Computed values

elemental ruthenium (Ru) in P6_3/mmc, (0001) cleavage through a layer of interstitial H, H coverage of the plane 15.79 atoms nm⁻² or 1 per primitive 1×1 cell, no net cell charge, cleavage through a 2.13 Å interlayer gap by r²SCAN (remark: not checked against measurements) => W_sep(with H) − W_sep(pure) per H atom for rigid cleavage -0.88 eV, peak tensile stress in unrelaxed cleavage 29.7 GPa, relative change in peak traction with respect to the pure crystal -23.3 %
Ge in Fd-3m, cleavage through a sheet of interstitial H in the (111) plane, 14.31 H per nm² or 2 per primitive cell of the plane, neutral cell, cut between atomic planes 2.46 Å apart by r2SCAN+rVV10 on r2SCAN geometries (remark: not checked against measurements; the guests by themselves already part the crystal) => W_sep(with H) − W_sep(pure) per H atom for rigid cleavage -1.14 eV, critical stress σc for rigid cleavage, estimated at the r²SCAN peak-stress opening 0.47 GPa, relative change in maximum cleavage stress with respect to the pristine crystal, estimated at the separation where the r²SCAN traction peaks -97.3 %
InP in F-43m, cleavage through a sheet of interstitial H in the (110) plane, 4.05 H per nm² or 1 per primitive cell of the plane, neutral cell, cut between atomic planes 2.09 Å apart, with In and P outermost on both sides by r²SCAN (remark: not checked against measurements) => W_sep(with H) − W_sep(pure) per H atom for rigid cleavage -1.01 eV, peak tensile stress in unrelaxed cleavage 11.5 GPa, relative change in peak traction with respect to the pure crystal -20.5 %
aluminium nitride (AlN) in P6_3mc, (10-10) cleavage through a layer of interstitial H, wurtzite, 12.95 H atoms/nm² (2 per primitive surface cell), charge-neutral supercell, cleaved across an interlayer spacing of 1.79 Å, both faces terminated by Al and N by r²SCAN (remark: not checked against measurements; the guests' form in the crystal is probably only metastable) => W_sep(with H) − W_sep(pure) per H atom for rigid cleavage -0.70 eV, peak tensile stress in unrelaxed cleavage 34.6 GPa, relative change in peak traction with respect to the pure crystal -22.2 %
cobalt metal (Co) in P6_3/mmc, (0001) cleavage through a layer of interstitial H, H coverage of the plane 19.12 atoms nm⁻² or 1 per primitive 1×1 cell, no net cell charge, cleavage through a 1.98 Å interlayer gap by RPBE on rescaled PBEsol geometries (remark: not checked against measurements) => W_sep(with H) − W_sep(pure) per H atom for rigid cleavage -0.47 eV, peak tensile stress in unrelaxed cleavage, approximated by the stress at PBEsol's peak-stress opening 23.7 GPa, relative change in cohesive strength vs. the pure crystal (estimated at the separation where the PBEsol traction peaks) -17.7 %
Si in Fd-3m, cleavage through a sheet of interstitial H in the (111) plane, 7.8 H per nm² or 1 per primitive cell of the plane, neutral cell, cut between atomic planes 2.36 Å apart by PBEsol on rescaled r2SCAN geometries (remark: not checked against measurements; the guests' form in the crystal is probably only metastable) => W_sep(with H) − W_sep(pure) per H atom for rigid cleavage -2.01 eV, critical stress σc for rigid cleavage, estimated at the r²SCAN peak-stress opening 7.54 GPa, relative change in maximum cleavage stress with respect to the pristine crystal, estimated at the separation where the r²SCAN traction peaks -64.7 %
carbon (C) in Fd-3m, (111) cleavage through a layer of interstitial H, H coverage of the plane 18.24 atoms nm⁻² or 1 per primitive 1×1 cell, no net cell charge, cleavage through a 1.54 Å interlayer gap by r2SCAN+rVV10 on r2SCAN geometries (remark: not checked against measurements; the guests by themselves already part the crystal) => W_sep(with H) − W_sep(pure) per H atom for rigid cleavage -3.98 eV, critical stress σc for rigid cleavage, estimated at the r²SCAN peak-stress opening 2.15 GPa, relative change in maximum cleavage stress with respect to the pristine crystal, estimated at the separation where the r²SCAN traction peaks -98.0 %
aluminium (Al) in Fm-3m, (111) cleavage through a layer of interstitial H, H coverage of the plane 14.52 atoms nm⁻² or 1 per primitive 1×1 cell, no net cell charge, cleavage through a 2.30 Å interlayer gap by RPBE on rescaled r2SCAN geometries (remark: not checked against measurements; the guests by themselves already part the crystal) => W_sep(with H) − W_sep(pure) per H atom for rigid cleavage 0.01 eV, critical stress σc for rigid cleavage, estimated at the r²SCAN peak-stress opening 13.9 GPa, relative change in maximum cleavage stress with respect to the pristine crystal, estimated at the separation where the r²SCAN traction peaks 29.0 %